Calculated properties

Q: What does r²SCAN give for Cu at the Σ3 (112)[1-10] symmetric tilt grain boundary in fcc Al (one solute atom per 0.78 nm²) (remark: this method missed its lab check)?
A: The segregation energy from a substitutional site in bulk Al (negative if bound) (most stable site) is -0.24 eV.